Computed values

Formula  System  Functional  Remark  Result
Si(110), with one H on each top Si atom  etch step (*Si)(*SiH)2Si• + Cl2(g) → (*Si)(*SiH)2SiCl + Cl(g) (the dangling bond taking Cl from Cl2), 1.25 nm² cell  r2SCAN+rVV10  not checked against measurements; other bonds change too  E_des of the gaseous product 1.72 eV
hydroxylated monoclinic ZrO2(-111) surface bearing 4.5 bridging OH per nm²  reaction O-H* + (O)2Zr(NEtMe)2* → (O)3Zr(NEtMe)* + HNEtMe (later ligand exchange; following O-H* + Zr(NEtMe)4 → O-Zr(NEtMe)3* + HNEtMe and then O-H* + O-Zr(NEtMe)3* → (O)2Zr(NEtMe)2* + HNEtMe; the grafted Zr is bonded to four O of the surface), simulation box cross-sectional area: 1.33 nm2  HSE06-D3(BJ)//r2SCAN+rVV10  not checked against measurements; may be largely strain  energy required to desorb the gaseous product 1.57 eV
Ge(111), with one H on each top Ge atom  etch step (*Ge)SiBr3 + Br(g) → *Ge• + SiBr4(g) (Br• breaking the last Si-Ge back bond, from the Si side), 1.25 nm² cell  RPBE//r2SCAN+rVV10  not checked against measurements; its electronic state is in doubt  energy change on desorption of the gaseous product -0.22 eV
α-quartz SiO2(0001) slab terminated with 9.7 fluorine atoms per nm²  etch step (*O)2SiF2 + HF(g) + NH3(g) → (*O)SiF3 + *OH + NH3(g) (HF breaking the Si-O back bond, with NH3 as the proton's relay), simulation box with 1.44 nm² in-plane area  HSE06-D3(BJ)//r2SCAN+rVV10 with a ωB97M-V cluster correction  not checked against measurements; a better way to the gas may need less  E_des of the gaseous product 0.63 eV
uncovered Pt(111) surface  reaction F* + SiF3* → SiF4 (ligand's removal by a reducing agent's fragment; following SiF4 → SiF3* + F*; the grafted Si is bonded to one Pt of the surface), slab model with a 1.07 nm² lateral cell  rev-vdW-DF2//r2SCAN+rVV10  not checked against measurements; includes a rearrangement after desorption; its electronic state is in doubt  ΔE_des of the gaseous product -0.87 eV
Ru(10-10) with 9.8×10¹⁴ O/cm² on its terrace  etch step *RuO + *O → RuO2(g) (the Ru is an adatom, and takes O from the terrace), periodic surface cell, 0.92 nm² in area  r2SCAN+rVV10  not checked against measurements; a structure isn't fully relaxed; its electronic state is in doubt; r2SCAN+rVV10's magnetism here may be an artefact; the open-shell product is less sure  energy change on desorption of the gaseous product 3.08 eV; desorption energy of the gaseous product from its lowest adsorbed form found 4.54 eV
NH2/NH-terminated a-Si3N4 (4.3 NH2 nm⁻², 4.3 NH nm⁻²)  etch step (*N)2SiF2 + HF(g) + HF(g) → (*N)SiF3 + *NH + HF(g) (HF breaking the Si-N back bond, with a second HF as the proton's relay; once the site has reacted with 1 HF), at the silicon atom that originally has 1.59 and 1.61 Å Si-F bonds and 1.73 and 1.75 Å Si-N bonds, losing the 1.73 Å bond, 1.16 nm² per cell  HSE06-D3(BJ)//r2SCAN+rVV10  not checked against measurements; a better way to the gas may need less; its edge-sharing tetrahedra may be unusually reactive; one patch of a glass that a learned potential made; one site of one small amorphous model; the surface is metastable, as it has a lower form  E_des of the gaseous product 0.72 eV
uncovered Co(0001) surface  reaction F* + SiF3* → SiF4 (ligand's removal by a reducing agent's fragment; following SiF4 → SiF3* + F*; the grafted Si is bonded to one Co of the surface), slab model with a 0.84 nm² lateral cell  r2SCAN+rVV10  not checked against measurements; includes a rearrangement after desorption  ΔE_des of the gaseous product -0.34 eV
unpassivated GaP(110) surface  etch step *PH2 + *PH → *P + PH3(g) (PH3 forming from PH2 and a neighbouring PH; once the site has reacted with 3 HBr), simulation box with 1.25 nm² in-plane area  r2SCAN+rVV10  not checked against measurements; a better way to the gas may need less; the product's form varies between like surfaces  E_des of the gaseous product 1.01 eV
Ta(110) with 0.8 F per nm² on its terrace  etch step *TaF + *F → TaF2(g) (the Ta is an adatom, and takes F from the terrace), 1.23 nm² cell  RPBE//r2SCAN+rVV10  not checked against measurements; the open-shell product is less sure  energy change on desorption of the gaseous product 4.14 eV
Si0.5Ge0.5(100), with OH on each dimer's Si and H on its Ge, on alternate sides of the row  etch step (*GeH)(*Si)2Si(OH) + HF(g) + HF(g) → (*GeH)(*Si)SiF(OH) + *SiH + HF(g) (HF breaking the Si-Si back bond, with a second HF as the proton's relay), at the Si that starts bonded to O at 1.66, Si at 2.35, Si at 2.36 and Ge at 2.47 Å, whose 2.35 Å bond breaks, 1.22 nm² cell  RPBE//r2SCAN+rVV10  not checked against measurements; a better way to the gas may need less; one random arrangement of the alloy  E_des of the gaseous product 0.15 eV
adsorbate-free β-Ga2O3(010)  etch step *Ga + *OH + HF(g) → *Ga-F + H2O(g) (HF turning OH into H2O; once the site has reacted with 1 HF), simulation box with 1.37 nm² in-plane area  r2SCAN+rVV10  not checked against measurements; includes a rearrangement after desorption; the surface is metastable, as it has a lower form  E_des of the gaseous product 1.76 eV
OH-terminated amorphous InGaZnO4 (6.9 OH/nm²)  reaction O-H* + O-GaEt2* → (O)2GaEt* + C2H6 (later ligand exchange; following O-H* + GaEt3 → O-GaEt2* + C2H6; the grafted Ga is bonded to two O of the surface), slab model with a 1.16 nm² lateral cell  rev-vdW-DF2//r2SCAN+rVV10  not checked against measurements; includes a rearrangement after desorption; one patch of a glass that a learned potential made  ΔE_des of the gaseous product -0.95 eV
amorphous Al2O3 surface with 7.2 OH nm⁻²  etch step *Al + *OH + HF(g) → *Al-F + H2O(g) (HF turning OH into H2O), periodic surface cell, 1.11 nm² in area  r2SCAN+rVV10  not checked against measurements; a better way to the gas may need less; one patch of a glass that a learned potential made; other bonds change too; the surface is metastable, as it has a lower form  energy change on desorption of the gaseous product 0.83 eV
otherwise clean (110)-oriented InSb surface  reaction C2H5* → H* + C2H4(g) (β-hydride elimination; the group's β H atom goes to a surface Sb atom that is three or more bonds from its site) at two bonded surface atoms (In-C2H5 and bare Sb), slab model with a 1.80 nm² lateral cell  HSE06-D3(BJ)//r2SCAN+rVV10  not checked against measurements  ΔE_des of the gaseous product 0.24 eV
amorphous Si2N2O with 1.7 NH2, 3.4 OH and 3.4 NH per nm²  etch step (*O)SiF3 + HF(g) → *OH + SiF4(g) (HF breaking the last Si-O back bond, with a neighbouring group of the surface as the proton's relay; once the site has reacted with 2 HF; the site also has a dative bond to *NH2), at the Si that starts bonded to F at 1.64, F at 1.64, F at 1.67, N at 1.74 and O at 1.77 Å, whose 1.77 Å bond breaks, 1.18 nm² cell  RPBE//r2SCAN+rVV10  not checked against measurements; a better way to the gas may need less; its edge-sharing tetrahedra may be unusually reactive; one patch of a glass that a learned potential made; one site of one small amorphous model; other bonds change too; the reference surface relaxed to a lower form; the surface is metastable, as it has a lower form  E_des of the gaseous product -0.34 eV
bare monoclinic WO3(001)  etch step *W + *OH + HCl(g) → *W-Cl + H2O(g) (HCl turning OH into H2O; once the site has reacted with 1 HCl), 1.08 nm² cell  rev-vdW-DF2//r2SCAN+rVV10  not checked against measurements; a better way to the gas may need less  energy change on desorption of the gaseous product 2.11 eV